First-principles data

Calculations on Ta₃MoSi₄ [Pm, No. 6] with PET-OMat-S (machine-learned potential) yield a bulk modulus of 205 GPa.

Calculations on YSc2As3 [P4/mmm] with DFT-LDA yield a formation energy of -1.5 eV/atom.

With PET-MAD-S 1.6 (machine-learned potential), we obtain for Ag₂NiSn [P4/nmm, No. 129] a volume of 17 Å³/atom.

Calculations on Si₇C₄Ge₃ [R3m, No. 160] (under 1 GPa pressure) with rev-vdW-DF2 yield a change in volume of -1.387 %.